Relaxed structures from a DFT study of these cases:
- a regular C-C bond with added S near the interface of SiO2 on the polar faces of 4H-SiC (model 4)
- a regular C-C bond near the interface of SiO2 on the polar faces of 4H-SiC (model 4)

They can include metastable forms and reference structures, such as a clean host or a free molecule. Learned potentials proposed many of the starting structures, and made any amorphous part.

A periodic cell (C92H8O62SSi118, charge +1, net moment 1 μB), relaxed in r2SCAN:
281
Lattice="11.0972 0 0 -0.4268 11.089 0 -0.2095 -0.4619 25.8273" pbc="T T T"
C 8.893 4.114 0.649
C 10.22 9.21 0.552
C 1.653 0.388 0.706
C 9.744 1.119 0.715
C 6.72 1.915 0.687
C 0.77 3.325 0.707
C 7.184 9.96 0.682
C 4.189 10.661 0.738
C 3.775 2.571 0.825
C 5.928 4.711 0.806
C 2.953 5.529 0.774
C -0.039 6.274 0.757
C 8.051 7.029 0.791
C 5.076 7.732 0.823
C 2.191 8.556 0.757
Si 6.32 0.152 1.254
Si 0.357 1.605 1.338
Si 8.457 2.368 1.297
Si 10.6 4.564 1.339
Si 1.683 6.785 1.298
Si 9.775 7.518 1.305
Si 0.808 9.745 1.306
Si 8.927 10.457 1.256
Si 3.354 0.838 1.371
Si 2.483 3.813 1.351
Si 7.634 5.302 1.37
Si 4.649 6.004 1.36
Si 6.775 8.236 1.381
Si 5.449 3.053 1.512
Si 3.848 8.97 1.51
C 6.355 0.125 3.194
C 0.368 1.594 3.23
C 8.476 2.345 3.211
C 10.608 4.554 3.234
C 1.667 6.786 3.215
C 9.77 7.52 3.215
C 0.8 9.721 3.211
C 8.917 10.458 3.181
C 3.36 0.842 3.262
C 5.482 3.056 3.347
C 2.495 3.809 3.252
C 7.629 5.291 3.261
C 4.66 6.014 3.262
C 6.78 8.254 3.264
C 3.814 8.982 3.345
Si 9.756 1.1 3.838
Si -0.048 6.286 3.844
Si 10.189 9.233 3.846
Si 7.208 9.982 3.846
Si 1.647 0.358 3.862
Si 6.786 1.829 3.883
Si 3.764 2.569 3.907
Si 0.788 3.32 3.865
Si 8.91 4.057 3.87
Si 5.93 4.793 3.908
Si 2.937 5.537 3.861
Si 8.067 7.02 3.87
Si 5.091 7.738 3.912
Si 2.081 8.493 3.88
Si 4.234 10.722 3.892
C 9.752 1.101 5.74
C 2.931 5.539 5.748
C -0.057 6.281 5.739
C 10.184 9.24 5.74
C 7.202 9.982 5.746
C 1.646 0.361 5.752
C 6.781 1.835 5.773
C 3.776 2.574 5.781
C 0.787 3.317 5.752
C 8.906 4.053 5.76
C 5.927 4.796 5.783
C 8.057 7.017 5.759
C 5.075 7.751 5.785
C 2.073 8.498 5.762
C 4.224 10.721 5.774
Si 8.056 0.606 6.402
Si 5.072 1.348 6.411
Si 2.067 2.091 6.391
Si 10.183 2.82 6.394
Si 7.207 3.56 6.408
Si 4.211 4.304 6.389
Si 1.221 5.043 6.373
Si 9.335 5.78 6.383
Si 6.35 6.519 6.407
Si 3.359 7.261 6.39
Si 0.364 8.005 6.382
Si 8.478 8.746 6.382
Si 5.501 9.484 6.404
Si 2.509 10.225 6.389
Si 10.607 10.963 6.379
C -0.065 -0.118 8.273
C 8.048 0.609 8.302
C 5.069 1.345 8.307
C 2.068 2.1 8.278
C 10.18 2.82 8.3
C 7.204 3.561 8.306
C 4.212 4.3 8.27
C 1.219 5.044 8.26
C 9.326 5.779 8.276
C 6.334 6.52 8.291
C 3.355 7.261 8.278
C 0.359 8.007 8.276
C 8.468 8.747 8.278
C 5.495 9.485 8.305
C 2.507 10.227 8.282
Si 1.647 0.378 8.889
Si 9.747 1.095 8.937
Si 6.772 1.841 8.942
Si 3.78 2.581 8.896
Si 0.788 3.333 8.915
Si 8.912 4.06 8.933
Si 5.911 4.792 8.911
Si 2.929 5.526 8.882
Si -0.062 6.27 8.885
Si 8.038 7.016 8.893
Si 5.057 7.76 8.92
Si 2.075 8.497 8.892
Si 10.174 9.251 8.893
Si 7.201 9.979 8.939
Si 4.209 10.709 8.938
C 1.65 0.389 10.76
C 9.736 1.091 10.843
C 6.771 1.843 10.843
C 3.782 2.573 10.772
C 0.784 3.339 10.815
C 8.915 4.064 10.838
C 5.903 4.785 10.795
C 2.932 5.51 10.752
C -0.058 6.268 10.759
C 8.03 7.014 10.762
C 5.052 7.761 10.813
C 2.074 8.491 10.769
C 10.176 9.255 10.771
C 7.199 9.982 10.843
C 4.206 10.701 10.848
Si 9.754 7.512 11.331
Si 3.352 0.873 11.423
Si 0.352 1.606 11.409
Si 5.462 3.062 11.442
Si 2.514 3.787 11.42
Si 7.606 5.289 11.417
Si 4.617 6.027 11.401
Si 1.659 6.746 11.36
Si 6.768 8.255 11.437
Si 0.8 9.75 11.356
Si 6.343 0.122 11.493
Si 8.473 2.347 11.492
Si 10.617 4.584 11.495
Si 3.752 8.97 11.478
Si 8.904 10.444 11.518
C 9.748 7.508 13.146
C 1.693 6.69 13.203
C 0.838 9.793 13.198
C 3.383 1.009 13.347
C 0.329 1.61 13.265
C 2.617 3.664 13.335
C 7.568 5.278 13.299
C 4.596 6.03 13.272
C 6.775 8.25 13.328
C 6.338 0.127 13.401
C 8.453 2.363 13.413
C 5.311 3.015 13.364
C 3.728 8.964 13.441
C 10.641 4.61 13.496
C 8.909 10.412 13.542
C 3.77 2.539 13.784
Si 8.098 7.019 13.828
Si 1.629 0.407 13.857
Si 5.82 4.791 13.901
Si 2.932 5.467 13.901
Si -0.002 6.477 13.944
Si 5.086 7.71 13.935
Si 1.898 8.42 13.934
Si 10.342 9.1 13.947
Si 9.754 1.104 13.998
Si 6.734 1.865 14.044
Si 0.831 3.281 13.968
Si 8.86 4.117 14.033
Si 4.183 10.727 13.976
Si 7.131 9.942 14.084
C 0.377 8.014 15.158
O 8.435 6.99 15.436
O 1.43 0.437 15.511
O 5.682 4.93 15.529
O 2.82 5.469 15.534
O 5.373 7.524 15.549
O 9.995 1.196 15.635
S 3.903 2.524 15.595
O 0.806 3.017 15.611
O 4.209 10.565 15.612
O 6.978 1.971 15.667
O 8.617 4.365 15.656
O 6.765 9.9 15.715
H 3.039 1.529 15.858
Si 0.394 1.535 16.184
H 0.379 8.071 16.24
Si 8.469 5.762 16.504
Si 5.627 6.236 16.519
Si 5.432 10.222 16.631
Si 2.915 5.531 17.152
Si 6.758 1.882 17.272
O 7.058 6.047 17.309
O 9.802 5.765 17.403
O 6.122 0.435 17.542
O 1.458 6.132 17.548
O 4.325 6.305 17.483
O 5.711 3.019 17.738
O 0.542 1.459 17.761
O 4.913 9.194 17.788
O 3.233 4.17 17.983
O 8.081 1.914 18.224
Si -0.012 6.234 18.251
O -0.346 7.787 18.591
Si 4.525 3.504 18.73
Si 0.252 0.899 19.25
O 10.514 10.406 19.176
Si 4.597 9.63 19.334
O 3.925 -0.277 19.448
O 3.833 2.266 19.45
O 0.066 5.254 19.557
Si -0.003 8.97 19.642
Si 8.526 1.962 19.799
O 5.348 4.399 19.811
O 1.6 9.015 19.774
O 10.151 1.814 19.852
O 5.964 10.065 20.019
O 1.622 0.986 20.103
Si 3.239 0.981 20.179
O 2.276 6.48 20.238
O 4.055 8.379 20.217
O 7.907 3.379 20.346
Si 2.55 8.032 20.639
O 8.01 0.767 20.779
Si 1.111 5.462 20.759
Si 6.456 3.894 20.899
O 8.247 9.255 20.933
O -0.506 8.505 21.111
Si 7.087 10.355 21.102
O 1.84 4.16 21.399
O 5.839 2.578 21.604
O 3.668 1.086 21.749
O 8.6 6.744 21.74
Si 9.163 8.261 21.803
O 6.591 5.109 21.948
O 0.415 6.179 22.035
O 2.162 8.217 22.219
Si 4.593 2.157 22.521
O 6.569 10.073 22.616
Si 7.529 6.108 22.782
Si 2.47 4.373 22.898
O 3.813 3.511 22.952
Si 1.405 7.024 23.035
O 2.631 5.953 23.31
O 6.662 7.376 23.398
O 9.188 8.571 23.41
Si 6.265 8.944 23.739
O 5.214 1.534 23.893
O 8.287 5.194 23.929
O 7.664 2.561 24.049
O 4.656 9.023 23.956
O 2.983 -0.347 24.139
O 1.012 1.43 24.106
O 10.135 3.246 24.095
O 1.492 3.924 24.081
O -0.007 10.057 24.073
O 0.339 7.465 24.178
Si 10.383 8.679 24.51
Si 8.673 3.732 24.584
Si 1.485 0.002 24.673
Si 0.49 2.845 24.684
Si 6.283 2.278 24.857
Si 3.479 9.623 24.869
O 7.05 9.475 25.061
O 5.749 3.838 25.219
O 2.46 8.328 25.2
H 9.538 0.667 25.442
H 2.78 5.078 25.511
H -0.253 5.796 25.489
H 7.802 6.567 25.528
H 3.632 2.121 25.559
H 4.809 7.276 25.557

A periodic cell (C92H8O62SSi118, charge +1, net moment 1 μB), relaxed in r2SCAN:
281
Lattice="11.0972 0 0 -0.4268 11.089 0 -0.2095 -0.4619 25.8273" pbc="T T T"
C 10.209 9.208 0.556
C 1.642 0.386 0.71
C 9.734 1.117 0.719
C 6.71 1.913 0.691
C 0.759 3.323 0.711
C 8.882 4.112 0.652
C 7.173 9.958 0.685
C 4.178 10.659 0.742
C 3.765 2.568 0.829
C 5.917 4.709 0.81
C 2.943 5.527 0.778
C -0.049 6.272 0.761
C 8.041 7.027 0.794
C 5.066 7.73 0.826
C 2.179 8.554 0.761
Si 6.31 0.149 1.258
Si 0.347 1.602 1.343
Si 8.447 2.366 1.301
Si 10.59 4.562 1.343
Si 1.673 6.782 1.302
Si 9.764 7.516 1.309
Si 0.798 9.742 1.31
Si 8.916 10.454 1.259
Si 3.343 0.836 1.375
Si 2.473 3.811 1.355
Si 7.624 5.299 1.374
Si 4.638 6.002 1.364
Si 6.764 8.234 1.383
Si 5.439 3.05 1.517
Si 3.837 8.967 1.514
C 6.345 0.123 3.198
C 0.359 1.592 3.234
C 8.466 2.342 3.215
C 10.598 4.551 3.238
C 1.657 6.784 3.219
C 9.76 7.518 3.219
C 0.791 9.719 3.215
C 8.908 10.456 3.184
C 3.35 0.84 3.266
C 2.485 3.806 3.256
C 7.619 5.288 3.265
C 4.651 6.011 3.265
C 6.771 8.251 3.267
C 3.805 8.98 3.349
C 5.472 3.053 3.351
Si 9.746 1.097 3.842
Si -0.057 6.283 3.848
Si 10.18 9.231 3.85
Si 7.199 9.979 3.849
Si 1.638 0.355 3.866
Si 6.776 1.826 3.887
Si 3.755 2.566 3.912
Si 0.779 3.317 3.87
Si 8.9 4.054 3.874
Si 5.921 4.791 3.913
Si 2.927 5.534 3.865
Si 8.058 7.017 3.874
Si 5.082 7.735 3.916
Si 2.071 8.491 3.884
Si 4.225 10.72 3.896
C 9.744 1.098 5.744
C -0.066 6.277 5.743
C 10.175 9.237 5.744
C 7.193 9.979 5.75
C 1.637 0.359 5.756
C 6.772 1.831 5.777
C 3.767 2.571 5.786
C 0.778 3.314 5.756
C 8.897 4.05 5.764
C 5.918 4.793 5.787
C 2.922 5.537 5.753
C 8.048 7.014 5.763
C 5.067 7.748 5.789
C 2.064 8.496 5.766
C 4.215 10.718 5.778
Si 8.047 0.603 6.406
Si 5.063 1.345 6.415
Si 2.058 2.088 6.396
Si 10.174 2.817 6.398
Si 7.197 3.557 6.412
Si 4.202 4.301 6.393
Si 1.212 5.04 6.377
Si 9.327 5.777 6.387
Si 6.341 6.516 6.411
Si 3.35 7.259 6.394
Si 0.356 8.002 6.386
Si 8.469 8.743 6.385
Si 5.493 9.48 6.407
Si 2.5 10.222 6.393
Si 10.599 10.96 6.383
C 11.025 -0.121 8.279
C 8.041 0.605 8.306
C 5.061 1.342 8.311
C 2.06 2.097 8.284
C 10.172 2.817 8.305
C 7.195 3.558 8.311
C 4.204 4.296 8.275
C 1.211 5.04 8.265
C 9.318 5.775 8.28
C 6.325 6.516 8.296
C 3.346 7.257 8.283
C 0.351 8.004 8.28
C 8.461 8.743 8.281
C 5.487 9.481 8.308
C 2.498 10.223 8.286
Si 1.641 0.375 8.894
Si 9.74 1.092 8.941
Si 6.765 1.838 8.945
Si 3.772 2.577 8.9
Si 0.78 3.329 8.92
Si 8.904 4.055 8.937
Si 5.903 4.787 8.915
Si 2.921 5.522 8.887
Si -0.069 6.266 8.889
Si 8.03 7.011 8.896
Si 5.049 7.756 8.922
Si 2.067 8.493 8.896
Si 10.166 9.247 8.897
Si 7.194 9.974 8.939
Si 4.202 10.704 8.939
C 1.644 0.386 10.767
C 9.729 1.087 10.849
C 6.764 1.839 10.847
C 3.774 2.571 10.777
C 0.777 3.336 10.822
C 8.906 4.059 10.843
C 5.894 4.78 10.802
C 2.923 5.507 10.758
C -0.066 6.265 10.763
C 8.022 7.009 10.765
C 5.044 7.756 10.817
C 2.065 8.487 10.775
C 10.17 9.251 10.776
C 7.193 9.976 10.843
C 4.199 10.698 10.85
Si 9.746 7.508 11.334
Si 3.349 0.87 11.426
Si 0.347 1.602 11.415
Si 5.453 3.056 11.446
Si 2.506 3.784 11.422
Si 7.598 5.284 11.421
Si 4.609 6.022 11.405
Si 1.65 6.742 11.364
Si 6.761 8.249 11.436
Si 0.794 9.748 11.362
Si 6.339 0.115 11.488
Si 8.468 2.343 11.498
Si 10.608 4.581 11.497
Si 3.744 8.965 11.478
Si 8.898 10.441 11.519
C 1.684 6.687 13.21
C 9.74 7.506 13.15
C 0.832 9.794 13.206
C 0.324 1.606 13.272
C 2.609 3.662 13.341
C 7.558 5.273 13.303
C 4.588 6.025 13.279
C 6.768 8.244 13.328
C 6.336 0.119 13.395
C 3.379 1.007 13.352
C 8.447 2.357 13.424
C 5.303 3.009 13.376
C 3.721 8.958 13.446
C 10.629 4.609 13.497
C 8.904 10.408 13.544
C 3.745 2.541 13.786
Si 8.089 7.014 13.829
Si 1.629 0.409 13.873
Si 5.811 4.786 13.91
Si 2.923 5.468 13.906
Si -0.013 6.475 13.948
Si 5.08 7.705 13.936
Si 1.887 8.419 13.939
Si 10.334 9.098 13.949
Si 9.752 1.096 14.009
Si 6.725 1.859 14.033
Si 0.81 3.28 13.97
Si 8.85 4.114 14.038
Si 4.183 10.716 13.957
Si 7.129 9.934 14.078
C 0.365 8.012 15.163
O 8.422 6.986 15.438
O 1.442 0.445 15.52
O 5.679 4.936 15.538
O 2.816 5.45 15.544
O 10 1.177 15.646
S 3.683 2.588 15.605
O 0.757 3.032 15.613
O 5.364 7.529 15.553
O 4.224 10.6 15.608
O 6.905 1.962 15.665
O 8.601 4.36 15.662
O 6.765 9.889 15.713
H 4.141 1.342 15.846
Si 0.405 1.533 16.189
H 0.366 8.072 16.244
Si 8.457 5.76 16.506
Si 5.62 6.241 16.524
Si 5.441 10.208 16.632
Si 2.9 5.553 17.164
Si 6.723 1.883 17.274
O 7.049 6.05 17.318
O 9.792 5.764 17.401
O 1.444 6.164 17.544
O 4.316 6.317 17.486
O 6.134 0.416 17.551
O 5.605 2.973 17.691
O 0.543 1.463 17.769
O 4.891 9.193 17.784
O 3.197 4.201 18.014
O 8.034 1.964 18.231
Si -0.027 6.242 18.251
O -0.373 7.791 18.598
Si 4.484 3.505 18.737
Si 0.236 0.898 19.25
O 10.491 10.407 19.174
Si 4.578 9.636 19.331
O 3.915 -0.261 19.443
O 3.783 2.287 19.48
O 0.06 5.255 19.551
Si -0.024 8.974 19.645
O 10.128 1.814 19.839
Si 8.506 1.972 19.803
O 5.364 4.384 19.784
O 1.58 9.02 19.773
O 5.949 10.057 20.015
O 1.596 0.974 20.122
Si 3.213 0.981 20.192
O 2.264 6.484 20.238
O 4.033 8.387 20.214
O 7.906 3.385 20.375
Si 2.531 8.037 20.64
O 7.986 0.767 20.768
Si 1.099 5.464 20.758
Si 6.445 3.894 20.904
O 8.233 9.257 20.935
O 10.576 8.511 21.117
Si 7.069 10.354 21.1
O 1.827 4.162 21.399
O 5.817 2.581 21.602
O 8.584 6.745 21.742
O 3.655 1.077 21.759
Si 9.147 8.262 21.808
O 6.566 5.117 21.945
O 0.402 6.182 22.032
O 2.146 8.22 22.219
Si 4.577 2.155 22.526
O 6.552 10.075 22.615
Si 7.511 6.109 22.783
Si 2.454 4.374 22.901
O 3.795 3.509 22.954
Si 1.39 7.025 23.036
O 2.616 5.954 23.309
O 6.647 7.378 23.4
O 9.174 8.572 23.415
Si 6.251 8.945 23.741
O 5.203 1.534 23.895
O 8.269 5.189 23.926
O 4.643 9.023 23.957
O 2.971 -0.349 24.143
O 1.001 1.43 24.109
O 7.652 2.558 24.05
O 10.123 3.244 24.097
O 1.476 3.925 24.083
O -0.02 10.057 24.077
O 0.324 7.464 24.178
Si 10.37 8.679 24.514
Si 8.659 3.729 24.587
Si 1.474 0 24.678
Si 0.478 2.843 24.688
Si 6.272 2.275 24.862
Si 3.466 9.621 24.874
O 7.037 9.476 25.062
O 5.739 3.835 25.223
O 2.448 8.326 25.203
H 9.529 0.665 25.446
H 2.77 5.074 25.514
H -0.262 5.793 25.493
H 7.792 6.564 25.531
H 3.622 2.118 25.563
H 4.798 7.273 25.561

A periodic cell (C92H8O62SSi118, charge +2), relaxed in r2SCAN:
281
Lattice="11.0972 0 0 -0.4268 11.089 0 -0.2095 -0.4619 25.8273" pbc="T T T"
C 8.882 4.113 0.648
C 10.211 9.207 0.552
C 1.643 0.386 0.705
C 9.734 1.118 0.714
C 6.71 1.914 0.687
C 0.759 3.323 0.706
C 7.175 9.957 0.674
C 4.18 10.66 0.738
C 3.764 2.569 0.824
C 5.918 4.706 0.801
C 2.943 5.527 0.773
C -0.049 6.271 0.755
C 8.041 7.027 0.789
C 5.065 7.729 0.822
C 2.183 8.555 0.752
Si 6.309 0.154 1.254
Si 0.347 1.604 1.337
Si 8.446 2.369 1.296
Si 2.47 3.812 1.349
Si 10.588 4.562 1.337
Si 1.671 6.784 1.296
Si 9.764 7.519 1.304
Si 0.795 9.746 1.306
Si 8.918 10.457 1.255
Si 3.341 0.837 1.37
Si 7.625 5.301 1.369
Si 4.636 6.004 1.36
Si 6.763 8.236 1.378
Si 5.437 3.05 1.512
Si 3.838 8.972 1.511
C 6.347 0.122 3.194
C 0.36 1.591 3.231
C 8.468 2.342 3.212
C 10.599 4.551 3.234
C 1.658 6.784 3.213
C 9.761 7.517 3.214
C 0.792 9.718 3.21
C 8.909 10.455 3.18
C 3.352 0.84 3.262
C 5.473 3.053 3.347
C 2.486 3.806 3.251
C 7.62 5.288 3.26
C 4.652 6.01 3.261
C 6.772 8.251 3.263
C 3.806 8.98 3.345
Si 9.749 1.096 3.841
Si -0.055 6.281 3.846
Si 10.182 9.229 3.847
Si 7.202 9.978 3.848
Si 1.641 0.354 3.864
Si 6.779 1.825 3.884
Si 3.757 2.565 3.909
Si 0.781 3.315 3.868
Si 8.902 4.052 3.872
Si 5.923 4.788 3.91
Si 2.93 5.532 3.862
Si 8.06 7.015 3.872
Si 5.085 7.733 3.913
Si 2.074 8.489 3.882
Si 4.228 10.718 3.894
C 9.744 1.098 5.742
C 2.922 5.537 5.749
C -0.065 6.278 5.74
C 10.175 9.237 5.74
C 7.193 9.98 5.748
C 1.638 0.359 5.753
C 6.772 1.832 5.774
C 3.767 2.571 5.783
C 0.778 3.315 5.754
C 8.897 4.051 5.761
C 5.918 4.793 5.784
C 8.048 7.015 5.76
C 5.067 7.748 5.785
C 2.064 8.496 5.763
C 4.216 10.719 5.775
Si 8.049 0.603 6.406
Si 5.064 1.345 6.415
Si 2.059 2.087 6.396
Si 10.176 2.816 6.398
Si 7.199 3.556 6.412
Si 4.203 4.3 6.393
Si 1.214 5.039 6.377
Si 9.328 5.776 6.386
Si 6.343 6.516 6.41
Si 3.352 7.258 6.394
Si 0.357 8.001 6.386
Si 8.471 8.742 6.385
Si 5.495 9.48 6.407
Si 2.502 10.221 6.393
Si 10.601 10.959 6.383
C 11.024 -0.12 8.277
C 8.04 0.606 8.304
C 5.06 1.342 8.31
C 2.059 2.098 8.282
C 10.171 2.817 8.303
C 7.195 3.558 8.309
C 4.203 4.297 8.273
C 1.21 5.041 8.263
C 9.317 5.776 8.278
C 6.325 6.517 8.293
C 3.346 7.258 8.281
C 0.351 8.005 8.278
C 8.461 8.744 8.28
C 5.487 9.482 8.306
C 2.498 10.224 8.284
Si 1.64 0.377 8.896
Si 9.738 1.094 8.944
Si 6.763 1.84 8.948
Si 3.771 2.58 8.903
Si 0.778 3.331 8.922
Si 8.902 4.057 8.94
Si 5.901 4.79 8.916
Si 2.919 5.525 8.889
Si -0.072 6.269 8.89
Si 8.029 7.013 8.897
Si 5.047 7.757 8.924
Si 2.066 8.495 8.898
Si 10.165 9.249 8.898
Si 7.193 9.976 8.942
Si 4.202 10.706 8.942
C 1.644 0.387 10.766
C 9.729 1.087 10.848
C 6.765 1.838 10.847
C 3.774 2.571 10.777
C 0.776 3.338 10.821
C 8.906 4.059 10.842
C 5.894 4.78 10.799
C 2.923 5.507 10.757
C -0.065 6.265 10.762
C 8.021 7.009 10.764
C 5.043 7.757 10.816
C 2.065 8.487 10.773
C 10.169 9.252 10.775
C 7.193 9.977 10.843
C 4.198 10.698 10.848
Si 9.744 7.511 11.337
Si 3.349 0.871 11.431
Si 0.345 1.604 11.419
Si 2.505 3.786 11.429
Si 7.595 5.286 11.425
Si 4.608 6.024 11.409
Si 1.649 6.744 11.368
Si 6.759 8.251 11.441
Si 0.792 9.751 11.366
Si 6.337 0.118 11.494
Si 8.466 2.345 11.504
Si 5.451 3.06 11.452
Si 10.606 4.584 11.504
Si 3.743 8.966 11.482
Si 8.895 10.443 11.526
C 1.685 6.686 13.21
C 9.739 7.506 13.15
C 0.833 9.795 13.206
C 0.323 1.607 13.272
C 2.607 3.662 13.343
C 7.556 5.272 13.303
C 4.587 6.024 13.279
C 6.767 8.244 13.329
C 6.334 0.12 13.397
C 3.379 1.007 13.352
C 8.446 2.358 13.424
C 5.303 3.007 13.374
C 3.72 8.956 13.443
C 10.626 4.611 13.496
C 8.902 10.408 13.541
C 3.746 2.527 13.799
Si 8.09 7.012 13.835
Si 1.63 0.409 13.882
Si 5.811 4.782 13.919
Si 2.923 5.464 13.915
Si 5.081 7.702 13.943
Si 1.888 8.416 13.944
Si 9.753 1.095 14.016
Si 6.724 1.859 14.044
Si 0.811 3.279 13.979
Si 8.85 4.113 14.046
Si -0.011 6.474 13.954
Si 10.338 9.095 13.956
Si 4.182 10.711 13.965
Si 7.128 9.933 14.087
C 0.367 8.009 15.165
O 8.426 6.986 15.44
O 1.428 0.441 15.521
O 5.686 4.942 15.541
O 2.815 5.457 15.548
O 9.996 1.176 15.648
S 3.684 2.589 15.613
O 0.741 3.034 15.616
O 5.365 7.53 15.555
O 4.222 10.583 15.609
O 6.911 1.967 15.669
O 8.599 4.363 15.663
O 6.765 9.89 15.715
H 4.078 1.324 15.863
Si 0.399 1.534 16.198
H 0.369 8.069 16.246
Si 8.459 5.762 16.514
Si 5.622 6.244 16.533
Si 5.44 10.208 16.64
Si 2.901 5.553 17.172
Si 6.723 1.887 17.281
O 7.052 6.056 17.323
O 9.797 5.764 17.399
O 6.126 0.421 17.548
O 1.444 6.166 17.546
O 4.316 6.319 17.488
O 5.618 2.984 17.704
O 0.539 1.464 17.775
O 4.897 9.189 17.789
O 3.199 4.202 18.018
O 8.039 1.957 18.232
Si -0.025 6.243 18.255
O -0.374 7.791 18.599
Si 4.486 3.506 18.742
O 10.49 10.408 19.179
Si 0.235 0.898 19.257
Si 4.578 9.634 19.336
O 3.913 -0.264 19.44
O 3.788 2.285 19.481
O 0.06 5.252 19.552
Si -0.023 8.975 19.646
O 10.13 1.817 19.847
Si 8.508 1.974 19.805
O 5.357 4.388 19.795
O 1.581 9.018 19.775
O 5.949 10.062 20.017
O 1.597 0.974 20.125
Si 3.214 0.979 20.189
O 2.264 6.482 20.241
O 4.035 8.386 20.219
O 7.904 3.387 20.373
Si 2.531 8.035 20.64
O 7.988 0.77 20.773
Si 1.1 5.46 20.757
Si 6.445 3.894 20.905
O 8.232 9.258 20.935
O 10.577 8.508 21.119
Si 7.071 10.358 21.098
O 1.829 4.159 21.401
O 5.821 2.578 21.606
O 8.582 6.744 21.739
O 3.655 1.073 21.759
Si 9.146 8.26 21.802
O 6.565 5.111 21.954
O 0.4 6.174 22.034
O 2.145 8.218 22.222
Si 4.576 2.152 22.52
O 6.554 10.076 22.616
Si 7.511 6.108 22.78
Si 2.459 4.373 22.898
O 3.799 3.506 22.959
Si 1.39 7.02 23.03
O 2.618 5.952 23.313
O 6.65 7.376 23.407
O 9.171 8.567 23.413
Si 6.254 8.944 23.733
O 5.199 1.531 23.896
O 8.27 5.194 23.93
O 7.653 2.557 24.05
O 4.647 9.018 23.961
O 2.972 -0.348 24.14
O 0.998 1.428 24.106
O 10.124 3.247 24.095
O 1.485 3.924 24.087
O -0.02 10.054 24.075
O 0.329 7.46 24.18
Si 10.372 8.673 24.502
Si 8.66 3.732 24.577
Si 1.473 0 24.668
Si 0.479 2.845 24.679
Si 6.27 2.274 24.852
Si 3.469 9.623 24.865
O 7.037 9.482 25.06
O 5.741 3.837 25.221
O 2.447 8.329 25.204
H 9.53 0.665 25.441
H 2.769 5.075 25.509
H -0.262 5.793 25.487
H 7.794 6.562 25.526
H 3.622 2.118 25.557
H 4.798 7.273 25.556
